{"formula": "Cd2 Ru1 Zr6", "sg": "P6̄2m, #189", "xc": "SevenNet-l3i5 (machine-learned potential)", "B_0 [GPa]": 78}